| Crystal | Space group | Method | Density of states within about 0.2 eV of the Fermi energy [states/eV per atom] |
|---|---|---|---|
| Al5In | P4/mmm | r²SCAN+rVV10 | 0.402 |